| crystal | symmetry | system | functional | remark | isotropic ¹⁴N hfcc [MHz] | ¹⁴N anisotropic hyperfine constant b (A∥ = a + 2b) [MHz] | Voronoi spin population of the atom [electrons] |
|---|---|---|---|---|---|---|---|
| wurtzite aluminium nitride | No. 186 | defect pair of a Mg-on-Al substitution and a Ca-on-Al substitution (Mg_Al–Ca_Al), charge 0, spin 1, about Cs symmetry, nucleus: N with 4 Al at 1.86 to 1.90 Å, 2.79 Å from the atom with the most spin, mean of 2 alike | PBEsol on HSE06 geometries | the ground state is unsure | 0.94 | 1.90 | 0.072 |